Computed values

r2SCAN+D4 gives In2AlGaO6 (space group R3, rhombohedral) (remark: doubtful: it includes the strain energy of another functional's geometry) an InGaO3–InAlO3 mixing energy (R3c endmembers as reference) of 3.753 meV/atom.